Computed values

Within PBEsol, a neutral zirconium-site vacancy in Y3ZrRh4 [P4/mmm, tetragonal] (32 atoms per supercell) is found to have a density of states within about 0.4 eV of the Fermi energy of 0.514 states/eV per atom.

The (001) surface of Ir5Rh4 [Immm] (11.4 Å film) was studied in r2SCAN+D3(BJ)-ATM+SOC, where its work function φ equals 5.48 eV.

A 2D slab of AlSiTe [R-3m, rhombohedral] (1 layer thick) was studied in r2SCAN+rVV10, where its calculated energy gap equals 1.76 eV.

Within PBEsol, the (100) surface of CaMgCu [P4/nmm] (4.2 Å film) (remark: doubtful) is found to have a density of states within about 0.2 eV of the Fermi energy of 0.508 states/eV per atom.

Molybdenum incorporated on the magnesium sublattice in trirutile MgBi2O6 (1-in-4 replacement) was studied in r²SCAN, where its a equals 4.890 Å, its cell parameter along the c axis equals 9.959 Å, its mean dopant–neighbour distance over the 6 closest atoms equals 1.945 Å and its change in average atomic volume equals 4.040 %.

Within r²SCAN, a URuGa(10-10) slab [P-62m, hexagonal] (17.4 Å thick film) (remark: doubtful) is found to have a specific surface energy of 1.59 J/m^2.

Within rev-vdW-DF2, a 2D slab of CdSnSeTe [R3m, rhombohedral] (2-layer stack) (remark: doubtful) is found to have a work function φ of 4.73 eV.

a Cs2GeCl4Br2(1 0 1) slab [I4/mmm, tetragonal] (11.9 Å thick film) was studied in PBEsol, where its specific surface energy equals 0.07 J/m^2.

Within LDA, a LaPdGaAl(11-20) slab [R3m, rhombohedral] (8.5 Å thick film) is found to have a density of states within about 0.2 eV of the Fermi energy of 0.814 states/eV per atom.

Within PBEsol, an YNi2B2C(1 0 0) slab [I4/mmm, tetragonal] (7.0 Å thick film) is found to have a specific surface energy of 2.44 J/m^2.

Within TM, barium incorporated on the lanthanum sublattice in lanthanum iron garnet (La3Fe5O12) (1-in-12 replacement) (remark: doubtful) is found to have a total spin moment per cell of 59 μB and a largest local magnetic moment (spin contribution) of 3.760 μB.

Cu6Pd2Sn3 [C2/m, monoclinic] was studied in r2SCAN+rVV10, where its volume per atom equals 14.6 Å3/atom.